Computed values

Task: estimate the DD-RSH-CAM result for Te vacancy in Zn3Te2Se (Cc) (site 4a at 0.39 0.25 0.64) (remark: further charges may be stable).
Answer: transition level above valence band (+2/0) 1.14 eV and transition level below conduction band (+2/0) 1.58 eV